Compound & Case & Method & Remark & Result \\
\hline
amorphous gallium zinc oxide with an atomic Ga:Zn ratio of 5:1 & Ga atom (neighbours O at 1.77, 1.85, 1.89 and 1.94 Å; nearest metal Ga at 2.79 Å; 2.57 Å from the defect) at an O vacancy (charge +2; the missing O was bonded to 3 Ga; nearest metals Ga at 1.6 Å, Ga at 2.2 Å, Ga at 2.6 Å, Ga at 3.3 Å and Ga at 3.4 Å) & r²SCAN & such values missed their lab check; a learned potential made the glass; includes a lasting rearrangement of the glass; the sign means little, as η is near 1 & ⁷¹Ga quadrupolar coupling constant C_Q 25.1 MHz; asymmetry parameter η of the electric field gradient tensor 0.93 \\
a-InGaZnO (In:Ga:Zn = 2:1:2) & Ga atom (bonded to 4 O; 2.64 Å from the defect) at interstitial H (charge -1; as a hydroxyl; nearest metals Ga at 2.3 Å, Ga at 2.5 Å, Ga at 2.6 Å, Zn at 2.6 Å and In at 2.6 Å) & r²SCAN & such values missed their lab check; a learned potential made the glass; metals trap two of the electrons, and in HSE06 such forms are almost never as stable as charge +1; includes a lasting rearrangement of the glass & ⁷¹Ga quadrupolar coupling constant C_Q 19.1 MHz; asymmetry parameter η of the electric field gradient tensor 0.79 \\
a-InGaZnO (In:Ga:Zn = 3:1:2) & Ga atom (with a share of the trapped electrons; neighbours O at 1.88, 1.88, 2.08 and 2.14 Å; nearest metal In at 2.71 Å; 1.79 Å from the defect) at an O vacancy with one H 2.3 Å away (charge -1; as H on metal; the missing O was bonded to 3 In and 1 Ga; the metals nearest to the vacant site are Ga at 1.8 Å, In at 2.1 Å, In at 2.3 Å, In at 2.7 Å and Zn at 3.0 Å) & LAK on r²SCAN geometries & such values missed their lab check; a learned potential made the glass; the structure isn't a minimum in HSE06; it may ionize in a larger cell; metals trap two of the electrons, and in HSE06 such forms are almost never as stable as charge +1; the sign means little, as η is near 1 & ⁷¹Ga quadrupolar coupling constant C_Q -20.1 MHz; asymmetry parameter η of the electric field gradient tensor 0.90 \\
amorphous gallium zinc oxide with an atomic Ga:Zn ratio of 1:1 & Ga atom (bonded to 4 O; to 5 O without the defect; 3.94 Å from the defect) at an O vacancy holding one H (charge +1; as H on metal; the missing O was bonded to 1 Ga and 3 Zn; nearest metals Zn at 2.0 Å, Zn at 2.0 Å, Ga at 2.1 Å, Zn at 2.1 Å and Ga at 3.2 Å) & r²SCAN & such values missed their lab check; a learned potential made the glass & ⁷¹Ga quadrupolar coupling constant C_Q 32.4 MHz; asymmetry parameter η of the electric field gradient tensor 0.20 \\
amorphous indium gallium oxide with an atomic In:Ga ratio of 2:1 & Ga atom (bonded to 5 O; to 6 O without the defect; 1.90 Å from the defect) at an O vacancy (charge 0; the missing O was bonded to 2 In and 1 Ga; nearest metals In at 1.7 Å, Ga at 1.9 Å, In at 2.4 Å, In at 3.4 Å and In at 3.4 Å) & LAK on r²SCAN geometries & such values missed their lab check; a learned potential made the glass; it may ionize in a larger cell & ⁷¹Ga quadrupolar coupling constant C_Q -7.7 MHz \\
Ga2O3 (amorphous) & Ga atom (bonded to 5 O; 3.53 Å from the defect) at an O vacancy with one H 3.0 Å away (charge -1; as H on metal; the missing O was bonded to 3 Ga; the metals nearest to the vacant site are Ga at 1.0 Å, Ga at 1.8 Å, Ga at 2.5 Å, Ga at 3.0 Å and Ga at 3.2 Å) & HSE06 on r²SCAN geometries & such values missed their lab check; a learned potential made the glass; metals trap two of the electrons; includes a lasting rearrangement of the glass & ⁷¹Ga quadrupolar coupling constant C_Q 20.4 MHz \\
amorphous indium gallium oxide with an atomic In:Ga ratio of 1:2 & Ga atom (bonded to 4 O; 3.58 Å from the defect) at an O vacancy (charge +2; the missing O was bonded to 1 In and 2 Ga; nearest metals Ga at 1.8 Å, In at 2.1 Å, Ga at 2.6 Å, Ga at 3.2 Å and In at 3.3 Å) & HSE06 on r²SCAN geometries & such values missed their lab check; a learned potential made the glass; includes a lasting rearrangement of the glass & ⁷¹Ga quadrupolar coupling constant C_Q 17.7 MHz \\
amorphous indium gallium oxide with an atomic In:Ga ratio of 1:5 & Ga atom (with a share of the trapped electrons; neighbours O at 1.91, 1.94, 2.09 and 2.25 Å; nearest metal Ga at 2.65 Å; 1.48 Å from the defect) at an O vacancy (charge 0; the missing O was bonded to 3 Ga; nearest metals Ga at 1.5 Å, Ga at 1.6 Å, Ga at 2.1 Å, Ga at 3.3 Å and Ga at 3.4 Å) & HSE06 on r²SCAN geometries & such values missed their lab check; a learned potential made the glass; the sign means little, as η is near 1 & ⁷¹Ga quadrupolar coupling constant C_Q -14.9 MHz; asymmetry parameter η of the electric field gradient tensor 0.93 \\